We ran r²SCAN on Gd3PSe3 (space group Pm-3m) (temperature: 300) (remark: without scattering by spins) and found that its max. principal κL (300 K, BTE, r2SCAN) is 5.75 W/(m K), its mean κ_lat at 300 K with no phonon–isotope scattering (r2SCAN phonon BTE) is 5.84 W/(m K), its r2SCAN phonon thermal conductivity in the a direction at 300 K from Boltzmann transport theory is 5.75 W/(m K), its phonon thermal conductivity along b at 300 K from r²SCAN Boltzmann transport calculations is 5.75 W/(m K) and its κL,c(300 K) from DFT (r2SCAN) + phonon BTE is 5.75 W/(m K).
We ran r²SCAN on ScZr3N4 (space group Pm-3m) and found that its minimum over directions of the r2SCAN phonon-limited resistivity ρ at 300 K is 12.72 μΩ-cm, its r2SCAN electrical resistivity anisotropy ratio (max/min) is 1.00, its ρph(77 K) from Ziman's resistivity formula is 0.96 μΩ-cm, its r2SCAN phonon-limited TCR at 300 K is 0.446 % per K, its Drude relaxation time at 300 K (r2SCAN) is 6.5 fs and its r2SCAN plasma frequency is 7.72 eV.